Simulation summary

* monoclinic GaNa3P2O8 (#12): r²SCAN+D4 (remark: doubtful: it includes the strain energy of another functional's geometry) formation energy -2.47 eV per atom
* Ge2MnTe4 (C2/m): HSE06 hybrid DFT formation energy -0.15 eV per atom
* orthorhombic AlInMg (#74): PET-OMAD-S (machine-learned potential) formation energy 0.07 eV per atom
* orthorhombic AlGaSb2 (#26): HSE06 hybrid DFT (remark: doubtful: it includes the strain energy of another functional's geometry) formation energy -0.26 eV per atom
* tetragonal HgPb4S3Se2 (#107): GGA-PBEsol formation energy -0.44 eV per atom
* tetragonal Al3OsMn2 (#123): MACE-MPA-0 (machine-learned potential) formation energy -0.32 eV per atom
* tetragonal Al2Ga2SrBa (#99): HSE06 hybrid DFT formation energy -0.43 eV per atom
* monoclinic Zn4STe3 (#8): optB88-vdW formation energy -0.52 eV per atom